Computed values

## AuCu3DyPd (R3m)
PBEsol results
calculated density: 11.89 g cm⁻³
average nearest-neighbor distance: 2.633 Å
a: 5.002 Å
cell length c: 12.69 Å
avg. NN distance at the Pd site (16 neighbors): 3.005 Å

## C6H4Br2O2S (Pc)
HSE06+D3 results
calculated density: 2.324 g cm⁻³
average nearest-neighbor distance: 1.339 Å
a: 4.086 Å
b lattice parameter: 11.30 Å
cell length c: 9.914 Å
angle between the a and c axes of the conventional cell: 110.6 deg

## Al2B2BiInSb4 (Imm2)
r2SCAN results
calculated density: 5.703 g cm⁻³
average nearest-neighbor distance: 2.467 Å
a: 4.124 Å
b lattice parameter: 21.45 Å
cell length c: 5.836 Å
avg. NN distance at the Bi site (4 neighbors): 2.760 Å

## Hg3S2Sn2Te3 (R3m)
r2SCAN results
calculated density: 8.067 g cm⁻³
average nearest-neighbor distance: 2.930 Å
a: 4.224 Å
cell length c: 51.40 Å
avg. NN distance at the Hg site (6 neighbors): 2.971 Å

## BaSnV2O8 (P-3m1)
r2SCAN results
calculated density: 4.099 g cm⁻³
average nearest-neighbor distance: 1.820 Å
a: 5.584 Å
cell length c: 7.289 Å
avg. NN distance at the Sn site (6 neighbors): 2.034 Å

## FeIr4 (R-3m)
r2SCAN results
remark: doubtful: two programs disagree under PBEsol
calculated density: 19.65 g cm⁻³
average nearest-neighbor distance: 2.655 Å
cell length c: 32.81 Å
avg. NN distance at the Fe site (12 neighbors): 2.667 Å

## CuHgTa (P4/nmm)
r2SCAN results
calculated density: 14.23 g cm⁻³
average nearest-neighbor distance: 2.777 Å
a: 2.863 Å
cell length c: 12.67 Å
avg. NN distance at the Hg site (12 neighbors): 3.028 Å

## silver indium selenide (P4/mmm)
r2SCAN results
calculated density: 7.047 g cm⁻³
average nearest-neighbor distance: 2.784 Å
measured: AgInSe2 (chalcopyrite, I-42d): density 5.81 g/cm³ (X-ray)

## Ga3GeNa4 (Pmm2)
r2SCAN results
calculated density: 2.946 g cm⁻³
average nearest-neighbor distance: 2.754 Å
a: 4.278 Å
b lattice parameter: 4.802 Å
avg. NN distance at the Na site (7 neighbors): 3.254 Å

## Sn2MgO3 (P21/m)
r2SCAN+rVV10 results
calculated density: 4.939 g cm⁻³
average nearest-neighbor distance: 2.077 Å
a: 6.026 Å
b lattice parameter: 3.922 Å
cell length c: 8.876 Å
angle between the a and c axes of the conventional cell: 96.82 deg

## C4Se6 (P21/c)
rVV10 results
calculated density: 3.891 g cm⁻³
average nearest-neighbor distance: 1.765 Å
a: 6.509 Å
b lattice parameter: 6.553 Å
cell length c: 10.77 Å
angle between the a and c axes of the conventional cell: 104.0 deg

## Ga2Ti2W (P4/mbm)
r2SCAN results
calculated density: 8.940 g cm⁻³
average nearest-neighbor distance: 2.517 Å
a: 6.763 Å
cell length c: 3.404 Å
avg. NN distance at the W site (4 neighbors): 2.664 Å